Calculated properties

Compound & Space group & Theory & Remark & Formation energy [eV per atom] \\
\hline
HfSnO & P3m1 & LDA & - & -1.71 \\
CsCu$_3$S$_2$ & C2/m, No. 12 & PET-OMat-S (machine-learned potential) & - & -0.46 \\
SnSi$_3$CGe$_3$ & Amm2, No. 38 & HSE06 & - & 0.48 \\
Ti2V2NiZn & I-4m2 & HSE06 & - & -0.04 \\
TaBiO$_5$ & C2/c, No. 15 & BLYP & doubtful: it includes the strain energy of another functional's geometry & -1.74 \\
Cs$_2$AcLaS$_3$O & Pm, No. 6 & r2SCAN & - & -2.30 \\
ordered LiTlS$_{0.5}$Se$_{1.5}$ & C2, No. 5 & HSE06 & - & -0.72 \\
LiCu$_3$ & Pm$\bar{3}$m, No. 221 & LAK & - & 0.01 \\
Pt$_2$GaSi & P4/mmm, No. 123 & WC & doubtful: it includes the strain energy of another functional's geometry & -0.41 \\
ZrPtNiCu & Pmmm, No. 47 & SevenNet-0 (machine-learned potential) & - & -0.53 \\
Rb$_2$H$_2$S & C2/c, No. 15 & r2SCAN & - & -0.75 \\
Ru$_6$ZnGaSn$_4$ & P6/mmm, No. 191 & rMS-RPBEl & doubtful: it includes the strain energy of another functional's geometry & 0.07 \\
Mo2Ir & P-6m2 & LDA & doubtful: it includes the strain energy of another functional's geometry & -0.01 \\
Pb$_4$CGe$_3$ & P$\bar{4}$m2, No. 115 & rev-vdW-DF2 & - & 0.65 \\
TaNbCu2Si4 & P4mm & r2SCAN & - & -0.41 \\
KNa2MgH5 & Immm & r2SCAN & - & -0.30 \\